Simulation summary

Q: What does r²SCAN on r²SCAN+rVV10 geometries give for a substrate-free brookite-type TiO₂ film ((010) orientation, 2 cation layers) (indexing cell: 9.2 × 5.4 × 5.1 Å, adsorbates: none) (remark: not checked against measurements; these methods wrongly put other TiO2 phases below rutile)?
A: The bulk energy of the corresponding polymorph with respect to rutile (P42/mnm) is -28.7 meV per cation.

Q: What does LDA on r²SCAN+rVV10 geometries give for a (001) slab in vacuum with 4 cation layers cleaved from bulk α-PbO₂-type GeO₂ (space group Pbcn) (indexing cell: 4.3 × 5.3 × 4.8 Å, adsorbates: none) (remark: not checked against measurements)?
A: The bulk energy of the corresponding polymorph with respect to rutile (P42/mnm) is 91.3 meV per cation.

Task: estimate the r²SCAN on r²SCAN+rVV10 geometries result for a (001) slab in vacuum with 4 cation layers cleaved from bulk α-PbO₂-type SnO₂ (space group Pbcn) (indexing cell: 4.7 × 5.7 × 5.2 Å, adsorbates: none) (remark: not checked against measurements).
Answer: bulk energy of the corresponding polymorph with respect to rutile (P42/mnm) 50.4 meV per cation